DFT results

Formula  System  Method  Remark  Result
c-Si (Fd-3m) at a substitutional B doping level of 7.7×10²⁰ cm⁻³ (atomic fraction 1.56%)  periodic dopants in charge state q = 0, undoped lattice parameters from r2SCAN, w/o SOC  TASK on r2SCAN geometries  not checked against measurements  Fermi level below the valence band edge (undoped host with as many holes in rigid bands) 0.290 eV; density of states at the Fermi level (undoped host with as many holes in rigid bands) 4.2e+21 per eV per cm³
V-doped 2H-MoS2 (P63/mmc) with 4.17% of Mo sites substituted (7.7×10²⁰ cm⁻³)  layered bulk, neutral dopants in a periodic supercell, undoped r2SCAN+rVV10 lattice parameters, without SOC  r2SCAN on r2SCAN+rVV10 geometries  not checked against measurements  Fermi level below the valence band edge 0.351 eV; Fermi level below the conduction band edge 1.335 eV